First-principles data

a-Ga-Zn-O (cation ratio Ga:Zn = 1:1), H atom (of a hydroxyl; nearest O at 1.019 and 1.53 Å; its O has Ga at 1.98 Å (which has 5 O), Zn at 1.98 Å (4 O), Zn at 2.00 Å (4 O)) at interstitial H (charge +1; as a hydroxyl; nearest metals Zn at 2.3 Å, Ga at 2.3 Å, Zn at 2.4 Å, Ga at 2.6 Å and Ga at 2.6 Å) by HSE06 on r2SCAN geometries (remark: such values missed their lab check, which had only other elements; a learned potential made the glass) => ²H quadrupole coupling C_Q (eQV_zz/h) 0.149 MHz, η (EFG) 0.04
amorphous In-Zn oxide (In:Zn = 1:2), H atom (neighbours Zn at 1.75 Å (which has 4 O), In at 2.02 Å (5 O), In at 2.11 Å (4 O); nearest O at 2.53 and 2.64 Å) at interstitial H (charge -1; as H on metal; nearest metals Zn at 1.8 Å, In at 2.0 Å, In at 2.1 Å, Zn at 2.9 Å and Zn at 2.9 Å) by HSE06 on r2SCAN geometries (remark: such values missed their lab check, which had only other elements; a learned potential made the glass; usually not the lowest form at this charge; includes a lasting rearrangement of the glass) => ²H quadrupole coupling C_Q (eQV_zz/h) -0.037 MHz, η (EFG) 0.34
a-In-Ga-O (cation ratio In:Ga = 2:1), H atom (of a hydroxyl; nearest O at 0.994 and 1.70 Å; its O has In at 2.24 Å (which has 3 O), In at 2.29 Å (5 O), In at 2.33 Å (7 O)) at interstitial H (charge -1; as a hydroxyl; nearest metals In at 2.6 Å, In at 2.6 Å, In at 2.6 Å, Ga at 2.8 Å and In at 2.9 Å) by HSE06 on r2SCAN geometries (remark: such values missed their lab check, which had only other elements; a learned potential made the glass; it may ionize in a larger cell; metals trap two of the electrons, and in HSE06 such forms are almost never as stable as charge +1) => ²H quadrupole coupling C_Q (eQV_zz/h) 0.209 MHz, η (EFG) 0.04
amorphous mixed oxide of indium, gallium and zinc in the atomic proportions 2:1:3, H atom (neighbours In at 1.96 Å (which has 5 O), In at 1.96 Å (5 O); nearest O at 2.60 and 2.63 Å) at an O vacancy holding two H (charge 0; as two H on metals; the missing O was bonded to 3 In and 1 Zn; nearest metals In at 2.0 Å, In at 2.1 Å, Zn at 2.5 Å, In at 2.6 Å and Zn at 3.2 Å) by LAK on r2SCAN geometries (remark: such values missed their lab check, which had only other elements; a learned potential made the glass) => ²H quadrupole coupling C_Q (eQV_zz/h) 0.059 MHz, η (EFG) 0.05
a-In-Ga-O (cation ratio In:Ga = 1:5), H atom (neighbours Ga at 1.68 Å (which has 3 O), Ga at 1.68 Å (3 O); nearest O at 2.68 and 2.70 Å; H at 2.23 Å) at an O vacancy holding two H (charge 0; as two H on metals; the missing O was bonded to 3 Ga; nearest metals Ga at 1.9 Å, Ga at 2.0 Å, Ga at 2.1 Å, Ga at 3.7 Å and Ga at 3.9 Å) by HSE06 on r2SCAN geometries (remark: such values missed their lab check, which had only other elements; a learned potential made the glass) => ²H quadrupole coupling C_Q (eQV_zz/h) 0.089 MHz, η (EFG) 0.25
amorphous In-Ga-Zn oxide (In:Ga:Zn = 2:1:1), H atom (of a hydroxyl; nearest O at 0.971 and 2.05 Å; its O has Zn at 2.07 Å (which has 4 O), Zn at 2.07 Å (4 O), In at 2.45 Å (4 O)) at interstitial H (charge -1; as a hydroxyl; nearest metals Zn at 2.4 Å, Zn at 2.4 Å, Ga at 2.8 Å, In at 2.9 Å and Ga at 3.0 Å) by r²SCAN (remark: such values missed their lab check, which had only other elements; a learned potential made the glass; it may ionize in a larger cell; metals trap two of the electrons, and in HSE06 such forms are almost never as stable as charge +1) => ²H quadrupole coupling C_Q (eQV_zz/h) 0.280 MHz, η (EFG) 0.04
a-Ga-Zn-O (cation ratio Ga:Zn = 2:1), H atom (of a hydroxyl; nearest O at 1.002 and 1.71 Å; its O has Ga at 1.89 Å (which has 4 O), Zn at 2.03 Å (4 O), Zn at 2.35 Å (3 O)) at interstitial H (charge -1; as a hydroxyl; nearest metals Ga at 2.5 Å, Zn at 2.5 Å, Zn at 2.5 Å, Zn at 2.6 Å and Ga at 2.7 Å) by HSE06 on r2SCAN geometries (remark: such values missed their lab check, which had only other elements; a learned potential made the glass; metals trap two of the electrons; includes a lasting rearrangement of the glass) => ²H quadrupole coupling C_Q (eQV_zz/h) 0.190 MHz, η (EFG) 0.05
amorphous Ga-Zn oxide (Ga:Zn = 1:2), H atom (of a hydroxyl; nearest O at 0.973 and 1.97 Å; its O has Zn at 1.88 Å (which has 4 O), Zn at 1.90 Å (3 O)) at interstitial H (charge -1; as a hydroxyl; nearest metals Zn at 2.4 Å, Zn at 2.4 Å, Ga at 2.5 Å, Zn at 2.9 Å and Zn at 3.1 Å) by LAK on r2SCAN geometries (remark: such values missed their lab check, which had only other elements; a learned potential made the glass; metals trap two of the electrons, and in HSE06 such forms are almost never as stable as charge +1; includes a lasting rearrangement of the glass) => ²H quadrupole coupling C_Q (eQV_zz/h) 0.266 MHz, η (EFG) 0.05
amorphous mixed oxide of indium, gallium and zinc in the atomic proportions 1:4:1, H atom (neighbours Ga at 1.57 Å (which has 3 O); nearest O at 2.63 and 2.69 Å) at an O vacancy holding two H (charge +2; as one H on metal and a hydroxyl; the missing O was bonded to 2 Ga and 1 Zn; nearest metals Ga at 1.9 Å, Ga at 2.2 Å, Zn at 2.6 Å, Ga at 3.0 Å and Ga at 3.6 Å) by HSE06 on r2SCAN geometries (remark: such values missed their lab check, which had only other elements; a learned potential made the glass) => ²H quadrupole coupling C_Q (eQV_zz/h) 0.075 MHz, η (EFG) 0.17
amorphous mixed oxide of indium, gallium and zinc in the atomic proportions 2:1:2, H atom (neighbours Ga at 1.60 Å (which has 3 O), In at 2.16 Å (4 O); nearest O at 2.75 and 2.78 Å) at an O vacancy holding one H (charge +1; as H on metal; the missing O was bonded to 1 In, 1 Ga and 1 Zn; nearest metals Ga at 1.7 Å, In at 2.3 Å, Zn at 2.4 Å, In at 3.3 Å and Zn at 3.3 Å) by r²SCAN (remark: such values missed their lab check, which had only other elements; a learned potential made the glass) => ²H quadrupole coupling C_Q (eQV_zz/h) 0.074 MHz, η (EFG) 0.12
amorphous Ga2O3, H atom (of a hydroxyl; nearest O at 0.976 and 2.21 Å; its O has Ga at 1.88 Å (which has 4 O), Ga at 1.92 Å (4 O)) at an O vacancy holding two H (charge +2; as one H on metal and a hydroxyl; the missing O was bonded to 3 Ga; nearest metals Ga at 1.8 Å, Ga at 1.9 Å, Ga at 2.3 Å, Ga at 3.0 Å and Ga at 3.7 Å) by LAK on r2SCAN geometries (remark: such values missed their lab check, which had only other elements; a learned potential made the glass) => ²H quadrupole coupling C_Q (eQV_zz/h) 0.263 MHz, η (EFG) 0.09
a-In-Zn-O (cation ratio In:Zn = 5:1), H atom (of a hydroxyl; nearest O at 0.984 and 1.82 Å; its O has In at 2.19 Å (which has 5 O), In at 2.22 Å (6 O), In at 2.44 Å (6 O)) at interstitial H (charge -1; as a hydroxyl; nearest metals In at 2.5 Å, In at 2.6 Å, In at 2.6 Å, In at 2.8 Å and In at 2.9 Å) by r²SCAN (remark: such values missed their lab check, which had only other elements; a learned potential made the glass; it may ionize in a larger cell; metals trap two of the electrons, and in HSE06 such forms are almost never as stable as charge +1) => ²H quadrupole coupling C_Q (eQV_zz/h) 0.239 MHz, η (EFG) 0.07
a-Ga-Zn-O (cation ratio Ga:Zn = 5:1), H atom (neighbours Ga at 1.63 Å (which has 2 O), Zn at 2.20 Å (4 O); nearest O at 2.55 and 2.65 Å) at an O vacancy with one H 2.9 Å away (charge -1; as H on metal; the missing O was bonded to 3 Ga; the metals nearest to the vacant site are Ga at 1.5 Å, Ga at 1.6 Å, Ga at 2.1 Å, Ga at 3.1 Å and Ga at 3.5 Å) by r²SCAN (remark: such values missed their lab check, which had only other elements; a learned potential made the glass; metals trap two of the electrons) => ²H quadrupole coupling C_Q (eQV_zz/h) 0.060 MHz, η (EFG) 0.06
underdense amorphous InGaZnO4 of density 5.53 g/cm³, H atom (of a hydroxyl; nearest O at 0.967 and 2.52 Å; its O has In at 2.18 Å (which has 6 O), In at 2.25 Å (6 O)) at interstitial H (charge +1; as a hydroxyl; nearest metals In at 2.7 Å, In at 2.8 Å, In at 3.0 Å, Ga at 3.2 Å and Ga at 3.3 Å) by LAK on r2SCAN geometries (remark: such values missed their lab check, which had only other elements; a learned potential made the glass; includes a lasting rearrangement of the glass) => ²H quadrupole coupling C_Q (eQV_zz/h) 0.304 MHz, η (EFG) 0.02
a-Ga-Zn-O (cation ratio Ga:Zn = 1:5), H atom (neighbours Zn at 1.68 Å (which has 3 O), Zn at 1.74 Å (3 O); nearest O at 2.58 and 2.63 Å) at an O vacancy with one H 2.1 Å away (charge -1; as H on metal; the missing O was bonded to 1 Ga and 2 Zn; the metals nearest to the vacant site are Ga at 1.4 Å, Zn at 1.7 Å, Zn at 1.7 Å, Zn at 2.9 Å and Ga at 3.2 Å) by LAK on r2SCAN geometries (remark: such values missed their lab check, which had only other elements; a learned potential made the glass; metals trap two of the electrons, and in HSE06 such forms are almost never as stable as charge +1) => ²H quadrupole coupling C_Q (eQV_zz/h) 0.054 MHz, η (EFG) 0.47